We ran EAM (force field) on Pd₂AuCu in #123 and found that its G_VRH is 44.12 GPa, its aggregate Young's modulus Y (VRH) is 121.5 GPa, its c11 is 195.4 GPa, its c12 is 145.9 GPa, its c13 is 150.4 GPa and its c33 is 201.8 GPa.
We ran HSE06 hybrid DFT on GaAl₄N₂P₃ in #119 (+1.6% biaxial strain in the (001) plane) and found that its calculated E_gap is 0.77 eV.
When ordered CuAlTe₀.₅Se₀.₅S in #1 is calculated with DFT-LDA, the atomic volume is 20.3 Å³/atom.
We ran r2SCAN meta-GGA on Ag₂Al₃ in #164 and found that its density ρ is 5.587 g/cc, its ⟨dNN⟩ is 2.585 angstrom, its lattice parameter a is 4.352 angstrom, its lattice parameter c is 5.377 angstrom and its average first-shell bond length around the Al site is 2.846 angstrom.
When RaSrF₂ in #166 is calculated with HSE06 hybrid DFT, the ΘD (elastic) is 188.5 K.
We ran r²SCAN50 on In3Al2As5 in R3m (+4.5% uniaxial strain along [0001]) and found that its calculated E_gap is 2.90 eV.
We ran SevenNet-l3i5 (machine-learned potential) on CsAg₂YCl₆ in #148 and found that its bulk modulus B0 is 13 GPa.
When KInS in #11 is calculated with HSE06 hybrid DFT, the calculated E_gap is 1.51 eV.
We ran rVV10 on ZrNb₂ReS₈ in #156 (+1.6% biaxial strain in the (0001) plane) and found that its strain perpendicular to the (0001) plane is -0.561 %.
We ran r2SCAN meta-GGA on YScO₃ in #11 and found that its E_f is -3.78 eV per atom.
We ran DFT (PBEsol) on In₅AlP₄As₂ in #156 (+0.8% biaxial strain in the (0001) plane) and found that its lowest optical-branch frequency at the BZ center (negative for an imaginary mode) is 31.57 1/cm.
When chalcopyrite ZnSnAs2 in I-42d (+1% biaxial strain in the (001) plane) is calculated with optPBE-vdW, the lowest optical-branch frequency at the BZ center (negative for an imaginary mode) is 58.95 1/cm.
We ran HLE16 on ordered Mg₂Sn₀.₅Ge₀.₅O₄ in #216 and found that its average ε∞ is 3.029, its long-wavelength index of refraction (isotropic average) is 1.740 and its optical birefringence (extraordinary minus ordinary) is 0.000.
We ran DFT (PBEsol) on Pd₃B₂ in #167 and found that its bulk modulus B0 is 200 GPa.
When SnSiGe2 in Pm (+2% uniaxial strain along [010]) is calculated with GFN1-xTB (tight binding), the atomic volume is 25.8 Å³/atom.
We ran DFT (PBEsol) on BaLuCu₂Ge₂ in #164 and found that its bulk resistivity at room temperature is 44.1 micro-ohm cm.
We ran r2SCAN meta-GGA on TiIrRhIn in #119 (-0.5% biaxial strain in the (001) plane) and found that its atomic volume is 15.5 Å³/atom.
When TiRhNi₂ in #123 is calculated with MACE-MPA-0 (machine-learned potential), the atomic volume is 12.8 Å³/atom.
When TiSn₃S₇Se in #160 is calculated with DFT-LDA (remark: doubtful: it includes the strain energy of another functional's geometry), the E_f is -0.72 eV per atom.
We ran BEEF-vdW on Hf4SSe7 in P3m1 and found that its atomic volume is 27.1 Å³/atom.
We ran HSE06+BSE on CsYTeSe in R3m (on the lattice of CsAcTeSe) and found that its lowest direct exciton binding energy is 0.483 eV.
We ran DFT (PBEsol) on MoRu2Ni2 in I4mm (+1.5% shear strain between [001] and [110]) and found that its calculated E_gap is 0.00 eV.
When ordered Ga₀.₆In₀.₄Bi in #119 (+2.4% biaxial strain in the (100) plane, other dimensions held) is calculated with r²SCAN+SOC, the calculated E_gap is 0.00 eV.
When Pd5SnSe2 in I4/mmm (+3% biaxial strain in the (001) plane, other dimensions held) is calculated with r²SCAN+D3(BJ), the density of states within about 0.2 eV of the Fermi energy is 0.501 states/eV per atom and the average in-plane stress (tensile positive) is 3.664 GPa.